Simulation summary

Si0.5Ge0.5(100)-(2×1), with one Cl on each dimer atom, etch step Cl2(g) → Cl (on the site's neighbour Ge and the site's own Ge) + Cl (on the site's own Ge), with the surface's Ge-Ge parted (the first reaction of Cl2 near the Ge-Si back bond of (*Ge)(*Si)GeCl2; once the site has reacted with 1 Cl2), at a site with one Ge that starts bonded to Cl at 2.18, Cl at 2.27, Si at 2.44 and Ge at 2.52 Å, 1.22 nm² cell
functional: HSE06-D3(BJ)//r²SCAN+rVV10 with a ωB97M-V cluster correction
remark: r2SCAN+rVV10 missed its lab check on barriers; another bond may react more easily; includes the strain of a crowded layer; one random arrangement of the alloy
energy barrier from the adsorbed reactants to the transition state: 0.90 eV
ΔE_TS vs. isolated reactants: 0.72 eV
reverse activation energy: 2.58 eV
overall activation energy (maximum energy increase from any state to any subsequent state): 0.90 eV

amorphous Si2N2O (1.7 NH2/nm², 3.4 OH/nm², 3.4 NH/nm²), reaction O-H* + Si2H6 → O-SiH2(SiH3)* + H2, cell footprint 1.18 nm²
functional: HSE06-D3(BJ)//r²SCAN+rVV10
remark: r2SCAN+rVV10 missed its lab check on barriers; its edge-sharing tetrahedra may be unusually reactive; one patch of a glass that a learned potential made; the slab has a lower form
E_a from the adsorbed state: 1.46 eV
saddle-point energy relative to the isolated reactants: 0.87 eV

amorphous InGaZnO4 with 6.9 OH per nm², etch step *In + *OH + HF(g) → *In-F + H2O(g) (HF turning OH into H2O, with its F going to In), 1.16 nm² cell
functional: ωB97M-V//r²SCAN+rVV10
remark: not checked against measurements; a higher saddle may lie on the way; one patch of a glass that a learned potential made; the saddle covers only a later part of the step; the surface is metastable, as it has a lower form
reaction barrier with respect to the path's starting point: 0.00 eV
ΔE_TS (relative to the separated reactants): -0.90 eV
overall activation barrier including product desorption (maximum energy increase from any state to a subsequent one): 0.59 eV

Si(100)-(2×1) passivated with one Br per dimer atom (two per dimer), etch step (*Si)2(*SiBr)SiBr + Br2(g) → (*Si)(*SiBr)SiBr2 + *SiBr (Br2 breaking the Si-Si back bond), simulation cell with a 1.18 nm² cross-section parallel to the surface
functional: HSE06-D3(BJ)//r²SCAN+rVV10
remark: r2SCAN+rVV10 missed its lab check on barriers; a lower path may exist
intrinsic activation energy (relative to the adsorbed reactant): 2.31 eV
ΔE_TS (relative to the separated reactants): 2.03 eV
reverse activation energy: 2.20 eV
overall energy barrier (largest energy rise from any state to any later state): 2.31 eV

amorphous SiO2 surface with 1.4 free OH/nm², etch step (*O)3Si(OH) + H2O(g) → (*O)2Si(OH)2 + *OH (H2O breaking the Si-O back bond), Si site with initial Si-O bond lengths of 1.62, 1.64, 1.64 and 1.66 Å, cleavage of the 1.66 Å bond, 1.45 nm² surface cell
functional: HSE06-D3(BJ)//r²SCAN+rVV10
remark: r2SCAN+rVV10 missed its lab check on barriers; a higher saddle may lie on the way; one patch of a glass that a learned potential made; one site of one small amorphous model; other bonds change too; the surface is metastable, as it has a lower form
energy barrier from the adsorbed reactants to the transition state: 1.15 eV
ΔE_TS vs. isolated reactants: 0.10 eV
reverse activation energy: 2.02 eV
overall activation energy (maximum energy increase from any state to any subsequent state): 1.15 eV

amorphous Si3N4 with 4.3 NH2 and 4.3 NH per nm², reaction N-H* + Mo(NtBu)2(NMe2)2 → N-Mo(NtBu)2(NMe2)* + HNMe2 (Mo(NtBu)2(NMe2)2 = bis(tert-butylimido)bis(dimethylamido)molybdenum) at a full inhibitor layer of acetic acid (bound by AcOH + NH2* → C2H3O2* + NH3; 4.3 per nm²), 1.16 nm² cell
functional: r²SCAN+rVV10
remark: not checked against measurements; an unconfirmed saddle; crowded by its periodic images; its edge-sharing tetrahedra may be unusually reactive; one patch of a glass that a learned potential made; the slab has a lower form
E_a from the adsorbed state: 2.17 eV

non-crystalline Al2O3 with 7.2 surface OH groups per square nanometer, reaction C6H5S* + H2 → PhSH + H* at a full inhibitor layer of benzenethiol (bound by PhSH + OH* → C6H5S* + H2O; 2.7 per nm²), cell footprint 1.11 nm²
functional: ωB97M-V//r²SCAN+rVV10
remark: r2SCAN+rVV10 missed its lab check on layers' densities and losses; a higher saddle may lie on the way; includes a surface proton's move; one patch of a glass that a learned potential made; other bonds change too; the reference surface relaxed to a lower form; the slab has a lower form
E_a from the adsorbed state: 1.48 eV

a-WO3 surface (4.1 OH nm⁻²) representing the native oxide of tungsten, reaction O-H* + Mo(C6H6)2 → O-Mo(C6H6)(C6H6·H)*, cell footprint 1.46 nm²
functional: rev-vdW-DF2//r²SCAN+rVV10
remark: r2SCAN+rVV10 missed its lab check on barriers; a lower path may exist; a spin crossing wasn't calculated; an electron probably moves on adsorption; may be too low, as electrons probably enter the slab's coarsely sampled conduction band; one patch of a glass that a learned potential made; the adsorbed molecule is an ion; the path was followed in a higher electronic state
E_a from the adsorbed state: 1.16 eV